- tantalum(IV) carbide (space group Fm$\bar{3}$m), Mg interstitial migration: RPBE on r2SCAN geometries (remark: not checked against measurements) activation energy for migration in three dimensions 1.59 eV, dissolution energy of Mg at the rate-limiting saddle point (reference: bulk magnesium) 11.32 eV
- cubic indium monophosphide (space group F$\bar{4}$3m), C interstitial migration, path: the lowest for long-range travel, charge 0: r2SCAN (remark: a change of spin could lower the barrier) E$_{mig}$ 1.27 eV
- hafnium diboride (space group P6/mmm), Mn interstitial migration: optB86b-vdW on r2SCAN geometries (remark: not checked against measurements) E$_{m}$ in the (001) plane 1.50 eV, activation energy for migration in three dimensions 1.97 eV, E$_{int}$ − E$_{min}$, with E$_{int}$ for the true interstitial and E$_{min}$ for the lowest-energy form, on a host site 1.05 eV, diffusion barrier between interstitial sites, excluding paths that rest on a host atom's site 0.45 eV
- TiSi (space group Pnma), Ta migration by the interstitial mechanism, axes b < c < a: PBEsol on r2SCAN geometries (remark: not checked against measurements) E$_{m}$ in the (100) plane 1.71 eV, activation energy for migration in three dimensions 1.80 eV, dissolution energy of Ta at the rate-limiting saddle point (reference: bulk tantalum) 7.11 eV
- ZrSiO4 (space group I41/amd), Cl migration by the vacancy mechanism, path: the lowest for long-range travel, on O's site, paired with a vacancy of O, charge +1: DD-r2SCAN (remark: not checked against measurements) E$_{mig}$ 4.43 eV, migration volume (positive if pressure raises the barrier) -0.4 Å^3, biaxial strain sensitivity of the activation energy for migration, (001) plane, tension positive -27 meV/%, minimum strain derivative of the migration barrier over orientations, uniaxial stress along [100] (tensile strain positive) -145 meV/%, upper limit over orientations of the slope of hopping barrier versus tensile strain, uniaxial loading along [100] 119 meV/%
- iridium(IV) oxide (space group P4$_{2}$/mnm), Ga interstitial migration: r2SCAN (remark: not checked against measurements) migration energy along [001] 0.30 eV, activation energy for migration in three dimensions 1.88 eV, dissolution energy of Ga at the rate-limiting saddle point (reference: bulk gallium) 2.14 eV
- molybdenum mononitride (space group Pnma), Li diffusion by exchange with a vacancy, on the Mo site, paired with a V_Mo, axes b < c < a: RPBE on r2SCAN geometries (remark: not checked against measurements; the perfect host can distort, which makes this less sure; a structure wasn't relaxed in its final electronic state; activation energies built on it missed their lab check) migration energy along [010] 2.45 eV, upper-bound migration barrier for diffusion in the (100) plane 2.62 eV, upper bound on the 3D migration barrier 3.24 eV, highest transition-state energy among the impurity hops, referenced to the ground-state impurity–vacancy complex 0.88 eV
- cubic boron monoarsenide (space group F$\bar{4}$3m), Ar interstitial migration, path: the lowest for long-range travel, charge 0: HSE06 (remark: not checked against measurements) E$_{mig}$ 1.83 eV, migration volume (positive if pressure raises the barrier) 4.5 Å^3, lowest slope of migration energy vs. tensile biaxial strain in the (001) plane among hop orientations -86 meV/%, strain derivative of the migration barrier for biaxial strain in the (001) plane (tensile positive), maximum over orientations -16 meV/%, minimum strain derivative of the migration barrier over orientations, uniaxial stress along [110] (tensile strain positive) -129 meV/%, upper limit over orientations of the slope of hopping barrier versus tensile strain, uniaxial loading along [110] 48 meV/%
- niobium diboride (space group P6/mmm), Re interstitial migration: r2SCAN (remark: not checked against measurements; the ideal crystal is unstable in this method) E$_{m}$ in the (001) plane 3.19 eV, upper bound on the 3D migration barrier 3.66 eV, dissolution energy of Re at the rate-limiting saddle point (reference: bulk rhenium) 11.76 eV, E$_{int}$ − E$_{min}$, with E$_{int}$ for the true interstitial and E$_{min}$ for the lowest-energy form, on a host site 3.03 eV, diffusion barrier between interstitial sites, excluding paths that rest on a host atom's site 0.24 eV
- Si adatom on Ni/Si-terminated δ-Ni2Si(101), unreconstructed surface, lowest-energy termination: r2SCAN (remark: this method missed its lab check on pure metals' adatoms; a lower path may exist) migration energy barrier transverse to [010] 1.42 eV, activation energy Q for diffusion transverse to [010], formation plus migration, at exact stoichiometry and 300 °C 1.68 eV
- diffusion of the interstitial C along the coincidence interface of tetragonal MoSi2(110) with bcc Ta(110), 3:7 surface cells in registry, relative rotation 24.7°, tantalum strained by 1.4% and -3.1%: r2SCAN (remark: this method missed its lab check; an idealized interface; the defect probably lies lower away from the interface) migration energy along [$\bar{1}$11] 1.42 eV, in-plane diffusion barrier ⊥ [$\bar{1}$11] 1.42 eV, excess migration barrier over bulk for the easiest direction 0.90 eV, migration barrier in the easiest direction minus the bulk's, plus the segregation energy -4.01 eV
- osmium (space group P6$_{3}$/mmc), La diffusion by exchange with a vacancy, on the Os sublattice, in a pair with one Os vacancy: PBEsol on r2SCAN geometries (remark: not checked against measurements) E$_{m}$ in the (001) plane 4.12 eV, upper bound on the 3D migration barrier 4.24 eV
- diffusion of the pair of substitutional C and a vacancy on Si sites in bulk fluorite CoSi2: r2SCAN (remark: not checked against measurements) E$_{mig}$ 1.53 eV
- MoP (space group P-6m2), Au migration by the vacancy mechanism, on P's site, paired with a vacancy of P: RPBE on r2SCAN geometries (remark: not checked against measurements; activation energies built on it missed their lab check) E$_{m}$ in the (001) plane 1.64 eV, upper bound on the 3D migration barrier 3.77 eV, highest transition-state energy among the impurity hops, referenced to the ground-state impurity–vacancy complex 1.58 eV
- diffusion of the pair of substitutional Ti and a vacancy on Si sites in bulk MnP-type NiSi: r2SCAN (remark: not checked against measurements) E$_{mig}$ 1.16 eV
- transport of a substitutional S atom with an accompanying vacancy on the Ir sublattice along the Σ3 (112)[1$\bar{1}$0] symmetric tilt grain boundary of CsCl-prototype IrAl: PBEsol (remark: not checked against measurements; a path might leave an antisite behind; a lower path may exist) migration energy along [11$\bar{1}$] 4.71 eV, excess migration barrier over bulk for the easiest direction -0.50 eV, migration barrier in the easiest direction minus the bulk's, plus the segregation energy -1.52 eV